Computed values

optB88-vdW//rev-vdW-DF2 gives SiClI(ads) → SiI(ads) + Cl(ads) on hexagonal MoSi2(10-11) (Si termination) (remark: the same calculation in rev-vdW-DF2 missed its lab check; the surface itself rearranges) a barrier height from the adsorbed reactant to the transition state of 0.38 eV.
optB88-vdW//rev-vdW-DF2 gives the elementary step Ir(CH2CHCH2)2(CH2CCH2)* + * → Ir(CH2CHCH2)2* + CH2CCH2* on Ir(111) (remark: the same calculation in rev-vdW-DF2 missed its lab check; only an estimate, as no saddle converged; further bonds break past the saddle) a barrier height from the adsorbed reactant to the transition state of 0.05 eV.
r²SCAN+rVV10//rev-vdW-DF2 predicts that the loss of one H atom from adsorbed (CH3)3CN to the Mo(110) surface, leaving CH3C(CH2)(CH3)N* and H* (remark: the same calculation in rev-vdW-DF2 missed its lab check) has a barrier height from the adsorbed reactant to the transition state of 0.90 eV.
rev-vdW-DF2 gives the reaction Ti(NH3)CpCl3* → Ti(NH2)CpCl3* + H* on N/Ti-terminated TiN(100) (remark: this method missed its lab check) a barrier height from the adsorbed reactant to the transition state of 0.52 eV.